Calculated properties

compound & symmetry & functional & result \\
\hline
CsPdPuCl6 & P312 & r²SCAN+U & closest Pd–Cl contact distance 2.55 angstrom; closest Pu–Cl contact distance 2.73 angstrom; closest Cs–Cl contact distance 3.49 angstrom \\
NiRu2Al3 & P4/mmm & r2SCAN & closest Ru–Al contact distance 2.53 angstrom; closest Ni–Al contact distance 2.54 angstrom \\
Au2BiAs & R-3m & r2SCAN & closest Au–As contact distance 2.69 angstrom; closest Au–Bi contact distance 2.95 angstrom \\
Hf3Ru4P4 & Immm & r2SCAN & closest Ru–P contact distance 2.27 angstrom; closest Hf–P contact distance 2.77 angstrom \\
Al4Ag4Y3 & Immm & r2SCAN & closest Ag–Al contact distance 2.62 angstrom; closest Y–Al contact distance 3.16 angstrom; closest Y–Ag contact distance 3.17 angstrom \\
In5Fe2Hf4 & P2/m & r2SCAN & shortest Fe–Fe distance 2.55 angstrom; closest Hf–Fe contact distance 2.58 angstrom; closest Fe–In contact distance 2.80 angstrom; shortest In–In distance 2.99 angstrom \\
RuCaSr2O6 & Fm-3m & r2SCAN & closest Ru–O contact distance 1.90 angstrom; closest Ca–O contact distance 2.20 angstrom; closest Sr–O contact distance 2.90 angstrom \\
Sr2AgO3 & Immm & r2SCAN & closest Ag–O contact distance 2.08 angstrom; closest Sr–O contact distance 2.45 angstrom \\